formula & space group & system & functional & remark & result \\
\hline
diamond cubic silicon & Fd-3m, cubic & Au substitutional complexed with a Sn substitutional, charge -1, atom: Si with 3 Si at 2.33 to 2.34 Å and 1 Au at 2.36 Å, 2.4 Å from the defect & PBEsol ΔSCF on r2SCAN geometries & such values missed their lab check; one k-point can split like atoms by about 0.3 eV; the frozen core may make Si's shifts 10 to 20% too large & core-level Si 2p binding-energy shift (relative to the perfect crystal) -0.85 eV \\
SiO2/Si(001) stack (structure 3) & - & Si atom (bonded to 1 H at 1.69 Å and 4 Si at 2.34 to 2.49 Å; bonded to the added H; 7.8 Å into the Si from the interface) at interstitial H (charge -1; 8.9 Å into the Si from the interface) in a stack & PBEsol ΔSCF on HSE06 geometries & atoms' shifts narrowly missed their lab check; one small model of the interface; the frozen core made Si's shifts 12% too large in test molecules & core-level Si 2p binding-energy shift (relative to the same atom without the defect) -0.40 eV; initial-state part of the Si 2p shift (relative to the same atom without the defect) -0.40 eV; final-state (screening) part of the Si 2p shift (relative to the same atom without the defect) 0.00 eV \\